Simulation summary

According to r2SCAN+rVV10, amorphous As22Ge14Se64 (remark: a learned potential made the glass; this method failed its lab check; its conductivities tend to be low) has an Allen-Feldman thermal conductivity at 100 K of 0.123 W/(m K), an Allen-Feldman thermal conductivity at 150 K of 0.132 W/(m K), an Allen-Feldman thermal conductivity at 200 K of 0.136 W/(m K), an Allen-Feldman thermal conductivity at 250 K of 0.138 W/(m K), an Allen-Feldman thermal conductivity at 400 K of 0.140 W/(m K) and an Allen-Feldman thermal conductivity at 500 K of 0.141 W/(m K).